Computed values

In3GaAl4Sb7As (space group Pm) was studied in r2SCAN50 (remark: doubtful: it includes the strain energy of another functional's geometry), where its energy of mixing from In3GaAl4Sb8 and In3GaAl4As8 in the Pm structure equals 7.208 meV/atom.

Within LDA, La1 N1 Ni2 Sb1 (space group Cmcm) (remark: doubtful: it includes the strain energy of another functional's geometry) is found to have a formation energy of -0.80 eV per atom.

V2CS2 (space group P-3m1) was studied in rVV10 (remark: without LO-TO splitting), where its highest zone-center phonon equals 596 cm⁻¹.

Within LDA, bcc elemental sodium (remark: doubtful: the k-mesh, or the interpolation on it, may be too coarse) is found to have a density of states within about 0.4 eV of the Fermi level of 0.510 states/eV per atom.